DFT results

## Sn3S2Se4 in P3m1
r2SCAN+D3(BJ) results
orientationally averaged effective hole mass (harmonic average): 0.604 m₀